DFT results

## wurtzite copper monochloride, uniaxial [11-20] strain of -3%
GGA-PBEsol results
computed band gap: 0.45 eV
expt.: unstrained CuCl (F-43m): band gap 3.31 eV

## sodium lithium sulfide Na₃LiS₄ (P3m1), under biaxial strain of +2% in the (0001) plane, other dimensions fixed
r2SCAN0 results
remark: doubtful: the k-points may have missed a band edge, or a crossing of bands
computed band gap: 3.38 eV

## CuSbCl₄ (P2/m)
LDA results
computed band gap: 0.61 eV

## Li₂BiSbO₆ (P4/m)
GGA-PBEsol results
computed band gap: 0.00 eV

## SnZn₅S₃Se₃ (P3m1)
GGA-PBE results
computed band gap: 0.55 eV

## tin silicide SnSi₉ (R3m)
HSE06 results
computed band gap: 0.38 eV

## TiInO3 (R3c)
WC results
computed band gap: 0.00 eV

## WMo₂ intermetallic (C2/m)
GGA-PBE results
computed band gap: 0.00 eV

## GaBNP (P-6m2), -2.4% (0001) biaxial strain
HSE06@PBE results
computed band gap: 0.56 eV

## TaRu intermetallic (P4/mmm), under biaxial strain of +2% in the (110) plane, other dimensions fixed
GGA-PBE results
computed band gap: 0.00 eV

## Pt₄SiGe (P-6m2)
r²SCAN results
computed band gap: 0.00 eV

## GeSi₃ (P3m1)
LDA results
computed band gap: 0.27 eV

## aluminium arsenide
GW (G0W0@PBE) results
computed band gap: 2.14 eV
expt.: band gap 2.16 eV (cubic, indirect)

## HfSi₅N₈ (F-43m)
HSE06@PBE results
computed band gap: 4.54 eV

## Mo₂S₃Se, sheet
LDA results
computed band gap: 1.76 eV

## aluminium antimonide
HSE06 results
computed band gap: 1.78 eV
expt.: band gap 1.6 eV (300 K)

## Fe₆SnGe₂Si₃ (P3m1), uniaxial [0001] strain of +3.6%, laterally clamped
GGA-PBEsol results
computed band gap: 0.00 eV

## TaVCN (P31m), uniaxial [11-20] strain of -0.75%
r²SCAN results
computed band gap: 0.00 eV

## InGaPSb (R3m)
B3LYP results
computed band gap: 0.00 eV

## CsBa₂AsCl₂ (P-6m2), uniaxial [11-20] strain of +2.25%
HSE06@PBE results
computed band gap: 1.61 eV

## scandium orthoaluminate (R32), +1.5% (10-10) biaxial strain
HSE06 results
remark: doubtful: the step to a band edge, which was taken from another method's bands, may not hold here
computed band gap: 6.29 eV

## LaGeAlTiO₆ (F-43m)
r²SCAN results
computed band gap: 2.93 eV

## Cs2Li2SiO4 (P-1), -3.6% biaxial strain in the (100) plane
HSE06@PBE results
computed band gap: 5.79 eV

## GeSc₂Sb₂Te₇ (P-3m1)
LDA results
computed band gap: 0.00 eV